Simulation summary

monoclinic CoNiPbS4 in Cm by GGA-PBE (remark: doubtful: it includes the strain energy of another functional's geometry) → ΔHf -0.20 eV atom⁻¹
tetragonal TaSF2 in P4/mmm by PET-MAD-S 1.6 (machine-learned potential) → compression modulus 111 GPa
TaO2, two-dimensional (2D) nanosheet by PET-OMat-S (machine-learned potential) → lowest optical phonon frequency at Γ (imaginary shown as negative) 321.1 1/cm
NaAuO in Cmme by HSE → calculated minimum direct band gap 3.129 eV
wurtzite AlN in P63mc, +1% [0001] uniaxial strain by GLLB-SC → average electron effective mass 0.31 m_e
Cs2PdAgF6 in Fm-3m by DFT-LDA → atomic volume 15.9 Å^3/atom
hexagonal Cs3K3FeO4 in P63mc by PBE+U → length of lattice vector a 10.68 Å, c 6.520 Å
ScGe2SbTe5 in P3m1, at 2 GPa by rev-vdW-DF2 → atomic volume 27.9 Å^3/atom